Computed values

Compound	Case	Functional	Remark	Result
dissociation step *Al(C2H5)3 → *Al(C2H5)2 + *C2H5 on the (111) facet of Al3Sc terminated by both Al and Sc	-	optB88-vdW//rev-vdW-DF2	this method puts whole depositions too far uphill	Δ_rE for separately adsorbed species -0.25 eV
wurtzite GaN with 8.33% Dy on the cation sublattice	stress-free, one quasi-random Ga44Dy4N48 cell	LDA	not checked against measurements	square of the thickness-mode electromechanical coupling factor k_t 3.4 %
amorphous In-Ga oxide (In:Ga = 1:1)	O atom (neighbours In at 2.02 Å (which has 6 O), In at 2.15 Å (7 O), In at 2.16 Å (5 O), In at 2.30 Å (4 O); 3.28 Å from the defect) at an O vacancy holding one H (charge -1; as H on metal; the missing O was bonded to 3 In and 1 Ga; nearest metals In at 2.0 Å, Ga at 2.1 Å, In at 2.2 Å, In at 2.4 Å and Ga at 3.2 Å)	r2SCAN	such values missed their lab check; a learned potential made the glass; it may ionize in a larger cell; metals trap two of the electrons, and in HSE06 such forms are almost never as stable as charge +1; the sign means little, as η is near 1	C_Q(¹⁷O) -2.38 MHz; asymmetry η_Q of the quadrupole coupling tensor 0.86
polar orthorhombic (Pca21) Hf0.5Zr0.5O2 with B on 12.5% of the cation sites and compensating vacancies on 3.12% of the O sites	stress-free, one quasi-random Hf14Zr14B4O62 cell, uniform polarization reversal with oxygen crossing the cation planes, through Pbcm	r²SCAN+rVV10	-	transition-state volume per cation 33.01 Å3; theoretical electronic band gap (at the transition state) 3.8 eV
a-InGaZnO4 (low density, 5.24 g/cc)	Zn atom (neighbours O at 1.92, 1.96, 2.04 and 2.21 Å; nearest metal Zn at 2.87 Å; 3.07 Å from the defect) at an O vacancy (charge +2; the missing O was bonded to 2 In and 2 Zn; nearest metals Zn at 2.3 Å, Zn at 3.1 Å, In at 3.1 Å and In at 3.2 Å)	LAK on r²SCAN geometries	such values missed their lab check; a learned potential made the glass	⁶⁷Zn C_Q -25.6 MHz; asymmetry η_Q of the quadrupole coupling tensor 0.25
Si–C bond-breaking reaction of Si(OH)3-CH(SiH3)2 (a cluster modeling SiC or SiCO) with OH⁻ in water	3 further explicit waters, etchant at 1 mol/L, associative path	PBE0-D3(BJ)/SMD//B3LYP-D4	this method missed its lab check; the change with temperature is unreliable	log10 of the pseudo-first-order Eyring rate constant per bond in s⁻¹ at 80 °C and 1 mol/L etchant 0.9
bare α-Al2O3(0001) slab	ordered monolayer of the thiol C12H26S (R-SH → RS* + H*, R = dodecyl, H* on a surface anion), 5.11 molecules per nm², 1 per cell	rev-vdW-DF2	this kind of calculation missed its lab check	d_SAM (top uncoated-surface atom to top adsorbate atom, excl. H) 15.7 Å
3C-SiC (F-43m) with As on 0.926% of the C sites (4.5×10²⁰ cm⁻³)	periodic array of neutral dopants, at the undoped r2SCAN lattice, no spin-orbit coupling	r2SCAN	not checked against measurements	VBM shift upon doping, with host-core alignment 0.006 eV; valence-band-edge spectral weight after doping 97 %; As contribution to the valence band maximum 1.9 %; host-core-aligned shift of the conduction band minimum (CBM) with doping -0.041 eV; CBM spectral weight 99 %; As character of the CBM 0.9 %